First-principles data

r2SCAN gives tetragonal aluminium antimonate (space group P-42_1m, no. 113) a net magnetic moment μ of 0.00 μB/atom.
r2SCAN+U predicts that monoclinic CuMgFeO3 (space group Cc, no. 9) has a net magnetic moment μ of 0.00 μB/atom.
r2SCAN gives monoclinic CuSc2O4 (space group C2/c, no. 15) a net magnetic moment μ of 0.00 μB/atom.
r2SCAN predicts that PtV4N3 (space group P63/mmc) has a net magnetic moment μ of 0.00 μB/atom.
r2SCAN+rVV10 gives orthorhombic Ti2WO7 (space group Cmmm, no. 65) a net magnetic moment μ of 0.00 μB/atom.
r2SCAN+U predicts that monoclinic CaMnSiO5 (space group C2/c, no. 15) has a net magnetic moment μ of 0.00 μB/atom.
r2SCAN+U predicts that NiAlTaO6 (space group Pbcn) has a net magnetic moment μ of 0.00 μB/atom.
r2SCAN+rVV10 predicts that monoclinic Li2Si2O5·10H2O (space group C2, no. 5) has a net magnetic moment μ of 0.00 μB/atom.
r2SCAN+U gives NiCoIr2O6 (space group R3) a net magnetic moment μ of 0.30 μB/atom.
r2SCAN+rVV10 predicts that Co2GeTe5 (space group P21/c) has a net magnetic moment μ of 0.00 μB/atom.
r2SCAN gives CuSc3O6 (space group P-1) a net magnetic moment μ of 0.00 μB/atom.
r2SCAN gives tetragonal RhPd2 (space group P4/nmm, no. 129) a net magnetic moment μ of 0.00 μB/atom.
r2SCAN gives orthorhombic CoPd5Ge3 (space group Amm2, no. 38) a net magnetic moment μ of 0.00 μB/atom.
B3LYP gives Tl2WO6 (space group P321) a net magnetic moment μ of 0.00 μB/atom.
r2SCAN+rVV10 predicts that NiAs-type manganous oxide (space group P6_3/mmc, no. 194) has a net magnetic moment μ of 0.00 μB/atom.
r2SCAN+rVV10 gives tetragonal strontium fluoride iodide (space group P4/nmm, no. 129) a net magnetic moment μ of 0.00 μB/atom.
r2SCAN gives Mn3Zn (space group Pmmn) a net magnetic moment μ of 0.98 μB/atom.
r2SCAN+rVV10 predicts that triclinic (O2)Al2F7 (space group P-1, no. 2) (remark: the magnetic order is undecided) has a net magnetic moment μ of 0.00 μB/atom.
r2SCAN gives TmMn2Si2C (space group P4/mmm) (remark: 4f moments left out) a net magnetic moment μ of 0.00 μB/atom.
r2SCAN gives Cr2Si (space group Immm) a net magnetic moment μ of 0.58 μB/atom.
r2SCAN gives cubic NaFe3Ni4Sb4 (space group P-43m, no. 215) a net magnetic moment μ of 1.04 μB/atom.
r2SCAN predicts that trigonal MnAl2Ge2 (space group P-3m1, no. 164) has a net magnetic moment μ of 0.00 μB/atom.
r2SCAN predicts that monoclinic Sr4CoN3 (space group P2/m, no. 10) (remark: the magnetic order is undecided) has a net magnetic moment μ of 0.00 μB/atom.
r2SCAN+rVV10 predicts that hexagonal GaTe (space group P63/mmc) has a net magnetic moment μ of 0.00 μB/atom.
r2SCAN+U predicts that orthorhombic Ag4Cu3F10 (space group Immm, no. 71) has a net magnetic moment μ of 0.00 μB/atom.
r2SCAN+U gives trigonal MnFeF6 (space group P-3, no. 147) a net magnetic moment μ of 0.29 μB/atom.
r2SCANh gives monoclinic SrCaHf2Ta4O12 (space group P2_1/m, no. 11) a net magnetic moment μ of 0.00 μB/atom.
PBEsol gives monoclinic Pd5Te (space group C2/m, no. 12) a net magnetic moment μ of 0.00 μB/atom.
r2SCAN+rVV10 gives tetragonal MgMoF8 (space group P-42_1m, no. 113) a net magnetic moment μ of 0.00 μB/atom.
r2SCAN+rVV10 predicts that triclinic Pd2SnS12 (space group P-1, no. 2) has a net magnetic moment μ of 0.00 μB/atom.
r2SCAN+rVV10 gives orthorhombic GaC3N5 (space group Pmmn, no. 59) a net magnetic moment μ of 0.00 μB/atom.
r2SCAN predicts that hexagonal ZrSnGe2 (space group P6_3/mmc, no. 194) has a net magnetic moment μ of 0.00 μB/atom.